First-principles data

Formula  Space group  Method  Result  expt.
In$_2$WO$_4$  P$\bar{3}$m1  r2SCAN+U  band gap pressure coefficient -206 meV/GPa; calculated hydrostatic deformation potential of the gap (dE_g/dlnV) 5.30 eV; calculated volume deformation potential of the minimum direct band gap 5.45 eV; bulk modulus of elasticity 25.7 GPa  -
K$_2$Ga$_2$As$_3$  P2$_1$/c  r2SCAN+rVV10  occupation n_3p per K atom 6.0; barycentre of the filled part of the K 3p band referenced to the valence band edge E$_v$ -14.41 eV; occupation n_4s per Ga atom 1.1; barycentre of the filled part of the Ga 4s band referenced to the valence band edge E$_v$ -6.31 eV; occupation n_4p per Ga atom 1.9; occupation n_4s per As atom 1.6  -
Zn$_3$Cr$_4$PaO$_{12}$  Im$\bar{3}$  r2SCAN+U  D(E$_F$) with spin-orbit interaction 0.35 per eV per atom  -
Ca$_2$ScInO$_5$  Cmc2$_1$  DFT (r2SCAN)  occupation n_2p per O atom 5.1; barycentre of the filled part of the O 2p band referenced to the valence band edge E$_v$ -1.60 eV  -
TiCu$_2$Au$_2$  C2/m  DFT (r2SCAN)  absolute value of the nuclear quadrupole coupling constant of copper 11.9 MHz; highest-frequency Cu NQR line 6.16 MHz  -
calcite calcium carbonate  R$\bar{3}$c  DFT (r2SCAN)  distance to the convex hull 0.0 meV per atom; cohesive energy (E$_{coh}$) 6.08 eV per atom; ρ 2.71 g/cm^3  cohesive energy = 2849.3 kJ/mol (298 K, standard enthalpy of atomisation), density = 2.71 g/cm³ (calcite, 298 K)
Li3CoO3  P-1  r2SCAN+U  volume 9.7 Å³/atom  -
Nb$_4$GaSiC$_2$  P$\bar{6}$m2  DFT (r2SCAN)  K$_0$ 200 GPa  -